Computed values

LiCa2C3H (P4/mbm, No. 127) was studied in r²SCAN+rVV10, where its bulk modulus equals 81 GPa.
Within r²SCAN+U, NiPdF6 (R-3, No. 148) is found to have a bulk modulus of 50 GPa.
Within r2SCAN, Fe5Si (P-3m1) is found to have a bulk modulus of 177 GPa.
Within r²SCAN+U+rVV10, ZnMn3O7·3H2O (R-3, No. 148) is found to have a bulk modulus of 93 GPa.